* Ni9 Se8 in Fm3̄m: DFT (r2SCAN) stiffness matrix element C11 139 GPa, stiffness matrix element C12 65.1 GPa, stiffness matrix element C44 38.5 GPa
* Cd1 Cl1 O15 Tl4 V5 in P4: DFT (r2SCAN) ratio of bulk to shear moduli (K/G) 2.09, longitudinal wave speed cL 3.37 km/s, transverse wave speed cT 1.82 km/s, vm 2.03 km/s, Debye temperature TD 233 K, minimum lattice thermal conductivity κ_min 0.58 W/mK
* Sr3Pd4Sn2 in C2/m: DFT (r2SCAN) N_4d(EF) of Sr in states/(eV·Sr atom) 0.39, N_4d(EF) of Pd in states/(eV·Pd atom) 0.29, N_5s(EF) of Sn in states/(eV·Sn atom) 0.038, N_5p(EF) of Sn in states/(eV·Sn atom) 0.93
* N6 Np1 U2 in C2/m: DFT (r2SCAN) mean Bader basin volume V_Bader of U 14.2 Å^3, mean Bader basin volume V_Bader of Np 14.2 Å^3, mean Bader basin volume V_Bader of N 11.2 Å^3